Crystal	Symmetry	Case	Theory	Remark	E_surf [J/m^2]
MnCo4Ge6	I-42m	(112) face	r²SCAN	-	1.32
Ba5Ga2	Ibam	(301) surface	r2SCAN+rVV10	-	0.49
Nb9O21(PO4)	C2	(110) face	r²SCAN	-	0.90
Ca3Ta2O8	P-1	(10-2) surface	r²SCAN	-	1.00
Tl2Zn3Mo6O16	R-3m	(0001) face	r²SCAN	-	0.04
Nb2CoOsSn2	I-42d	(211) face, treated as non-magnetic	GGA-PBEsol	-	2.11
NiPt3Si	Pmma	(001) surface	r²SCAN	-	1.57
RhCuAl2	Fm-3m	(211) face	r2SCAN+rVV10	-	2.02
Sc2HfNbC2N2	Cmmm	(201) face	r²SCAN	-	1.56
W24N47Cl	C2	(001) face	r²SCAN	-	1.31
TiBeSi	Pnma	(100) face	r²SCAN	-	2.37
BaLaRhPd	Pmmn	(001) face	r2SCAN+rVV10	-	0.36
CaCu5-type LaNi5	-	(11-21) face	r²SCAN	-	1.81
Sm2IrB3	P6/mmm	(20-21) face	r²SCAN	-	1.14
Rb3GdSc2O6	P6_3/mcm	(0001) face	r²SCAN	may be polar	2.07
Sc2Zr2Tl4C3	P-3m1	(0001) surface	r²SCAN	-	0.22
PdPtGaAl	P2_1	(100) face	r²SCAN	-	1.31
Sr2AlSbO6	Fm-3m	(311) surface	r²SCAN	-	1.50
ZnInAsSe3	Pmn21	(010) surface	r2SCAN+rVV10	-	0.40
TaCoGe	F-43m	(110) face, treated as non-magnetic	r²SCAN	-	2.82
Zn4GeTe5	P3m1	(11-22) face	r2SCAN+rVV10	perhaps lowered by a distortion	0.46
Lu2NiSn6	Cmmm	(151) surface, no spin	r²SCAN	-	0.88
Cu2CdGe3S8	P-4	(201) face	r²SCAN	perhaps lowered by a distortion	0.50
CuBeGePN4	I-4	(211) face	r²SCAN	may be polar	2.01
LuTa3Re3Os	R-3m	(32-51) face	r²SCAN	-	3.18
YZnAsS	R3m	(11-20) face	r2SCAN+rVV10	-	0.91
CaFe2Sb2(PO4)6	R-3	(10-14) face	r2SCAN+U	-	1.05
Ba2ZnP2	Ibam	(110) face	r²SCAN	-	0.52
K8Ag8Mg8HfSn7O32	P1	(100) face	r2SCAN+rVV10	may be polar	2.10
TiCo6Ge6	P6/mmm	(11-22) face	r²SCAN	-	1.59
Mg13InTe7Se7	P1	(111) face	r²SCAN	may be polar	0.53
Ni5B3	I4/mcm	(101) surface, no spin	r²SCAN	-	2.33